According to transition-state theory on HSE06-D3(BJ) on r2SCAN+rVV10 geometries, a single CH4 molecule on freestanding graphene with a pore formed by removing one six-carbon ring and substituting N for the 6 edge atoms (remark: not checked against measurements; the molecule can also react with the sheet; rough, by a factor of ten or more; no tunnelling) has a log10 of the through-sheet barrier-crossing rate (s⁻¹ per pore, from the gas phase at 1 bar, 25 °C) of -15.7 and a log10 of the through-sheet barrier-crossing rate (s⁻¹ per pore, from the gas phase at 1 bar, 400 °C) of -3.7.
According to transition-state theory on rev-vdW-DF2 on r2SCAN+rVV10 geometries, NH3/SiO2 (single molecule on a pristine free-standing hexagonal bilayer) (remark: not checked against measurements; rough, by a factor of ten or more; no tunnelling) has a log10 of the through-sheet barrier-crossing rate (s⁻¹ per pore, from the gas phase at 1 bar, 25 °C) of -11.7 and a log10 of the through-sheet barrier-crossing rate (s⁻¹ per pore, from the gas phase at 1 bar, 400 °C) of -2.2.
According to transition-state theory on RPBE-D3(0) on r2SCAN+rVV10 geometries, a single H2 molecule on a free-standing h-BN monolayer with a pore formed by removing one six-membered ring and passivating each of the 6 edge atoms with one H (remark: not checked against measurements; rough, by a factor of ten or more; no tunnelling) has a log10 of the through-sheet barrier-crossing rate (s⁻¹ per pore, from the gas phase at 1 bar, 25 °C) of -2.1 and a log10 of the through-sheet barrier-crossing rate (s⁻¹ per pore, from the gas phase at 1 bar, 400 °C) of 3.2.
According to transition-state theory on rev-vdW-DF2 on r2SCAN+rVV10 geometries, one He atom on free-standing graphene with a divacancy whose 4 rim atoms are replaced by N (remark: not checked against measurements; rough, by a factor of ten or more; no tunnelling) has a log10 of the through-sheet barrier-crossing rate (s⁻¹ per pore, from the gas phase at 1 bar, 25 °C) of -22.4 and a log10 of the through-sheet barrier-crossing rate (s⁻¹ per pore, from the gas phase at 1 bar, 400 °C) of -6.2.